Simulation summary

According to MACE-MPA-0 (machine-learned potential), Hg2SiSe2S2 [P1] has a transverse sound velocity v_t of the polycrystalline aggregate of 1.648 km s⁻¹ and a θ_D from elastic constants of 184.0 K. At the GGA-PBEsol level, Na3LiCl3Br [P4/mmm] shows a transverse sound velocity v_t of the polycrystalline aggregate of 2.492 km s⁻¹ and a θ_D from elastic constants of 294.8 K. At the GGA-PBEsol level, Nb3FeRh2 [P4/mmm] shows a transverse sound velocity v_t of the polycrystalline aggregate of 2.630 km s⁻¹ and a θ_D from elastic constants of 359.1 K. According to r²SCAN, Hf2TiN [Immm] has a transverse sound velocity v_t of the polycrystalline aggregate of 2.895 km s⁻¹ and a θ_D from elastic constants of 379.0 K. According to GGA-PBEsol, Y3ScCu4Si4 [C2/m] has a transverse sound velocity v_t of the polycrystalline aggregate of 3.450 km s⁻¹ and a θ_D from elastic constants of 440.1 K. At the GGA-PBEsol level, BeZnPb2Sb2As2 [P1] shows a transverse sound velocity v_t of the polycrystalline aggregate of 1.909 km s⁻¹ and a θ_D from elastic constants of 210.5 K. At the r²SCAN level, BaYAgS3 [Cmcm] shows a transverse sound velocity v_t of the polycrystalline aggregate of 2.429 km s⁻¹ and a θ_D from elastic constants of 277.7 K. At the PET-OMAD-S (machine-learned potential) level, CsLiTeBrCl5 [P1] shows a transverse sound velocity v_t of the polycrystalline aggregate of 1.247 km s⁻¹ and a θ_D from elastic constants of 129.8 K. According to PET-OMat-S (machine-learned potential), Sc6CuAuIn4 [I4/mmm] has a transverse sound velocity v_t of the polycrystalline aggregate of 2.446 km s⁻¹ and a θ_D from elastic constants of 292.3 K. According to MACE-MPA-0 (machine-learned potential), Y2Na2S2TeSe [Amm2] has a transverse sound velocity v_t of the polycrystalline aggregate of 2.706 km s⁻¹ and a θ_D from elastic constants of 303.9 K. At the MACE-MPA-0 (machine-learned potential) level, PdPtAg10 [C2/m] shows a transverse sound velocity v_t of the polycrystalline aggregate of 1.727 km s⁻¹ and a θ_D from elastic constants of 222.7 K. According to PET-OMat-S (machine-learned potential), SrMg3Si2 [Pn-3m] has a transverse sound velocity v_t of the polycrystalline aggregate of 2.836 km s⁻¹ and a θ_D from elastic constants of 319.6 K.